Calculated properties

r2SCAN+SOC gives Ge substituting for Si in LiRh2Si2 (P4/mbm) (1 in 12) a density of states N(E) averaged over approximately E_F ± 0.4 eV of 0.239 states/eV per atom.
DFT-PBE predicts that intermetallic Ir3CuCo2Al6 (P-3m1) has a density of states N(E) averaged over approximately E_F ± 0.4 eV of 0.359 states/eV per atom.
RPBE gives intermetallic Au2In3Sn (R3m) a density of states N(E) averaged over approximately E_F ± 0.4 eV of 0.361 states/eV per atom.
DFT-PBEsol predicts that a neutral missing selenium atom (v_{Se}) (next to 3 Ti) in titanium platinum selenide (TiPtSe4) (P-3m1) (24-atom host supercell) has a density of states N(E) averaged over approximately E_F ± 0.4 eV of 0.457 states/eV per atom.
DFT-r2SCAN predicts that carbon-site phosphorus (P_{C}) in α-tantalum hemicarbide (P-3m1) (substitution level 1/9) has a density of states N(E) averaged over approximately E_F ± 0.4 eV of 0.285 states/eV per atom.
DFT-PBE gives Mg substituting for Ga (3-fold site) in GaAlNAs (P3m1) (25% Mg) (remark: doubtful) a density of states N(E) averaged over approximately E_F ± 0.4 eV of 0.175 states/eV per atom.
DFT-r2SCAN gives cobalt-site aluminum (Al_{Co}) (site 2 of 2) in cobalt nickel silicide (Co3Ni2Si10) (C2/m) (substitution level 1/6) a density of states N(E) averaged over approximately E_F ± 0.4 eV of 0.236 states/eV per atom.
DFT-PBEsol gives a neutral missing calcium atom (v_{Ca}) in calcium tin germanide (Ca2SnGe2) (P4/mbm) (30-atom host supercell) a density of states N(E) averaged over approximately E_F ± 0.4 eV of 0.452 states/eV per atom.
BLYP gives zirconium-site hafnium (Hf_{Zr}) in zirconium copper silicide (ZrCuSi2) (P4/nmm) (Hf doping level: 25%) a density of states N(E) averaged over approximately E_F ± 0.4 eV of 0.401 states/eV per atom.
DFT (LDA) gives Cl substituting for S (site 5 of 6) in HfNbSnS6 (P3m1) (1 in 24) (remark: doubtful: the average over energy may be far from the value at the Fermi level itself, and can even change the other way) a density of states N(E) averaged over approximately E_F ± 0.4 eV of 0.236 states/eV per atom.
DFT-r2SCAN gives monoclinic tantalum trisulfide a density of states N(E) averaged over approximately E_F ± 0.4 eV of 0.114 states/eV per atom.
DFT-PBE gives a neutral Sn-on-S antisite (site 1 of 3) in TaSn2S6 (P-3m1) (36-atom cell) a density of states N(E) averaged over approximately E_F ± 0.4 eV of 0.283 states/eV per atom.